Simulation summary

r²SCAN+D3(BJ)-ATM predicts that Ta2S5 [C2/c] has a cell volume per atom of 21 A^3/atom. PET-MAD-S 1.6 (machine-learned potential) predicts that tetragonal MgZn2S2Se [No. 119] (+1.5% shear deformation between [110] and [001]) has a strain energy of 0.571 meV atom⁻¹ and a shear stress τ of 0.566 GPa.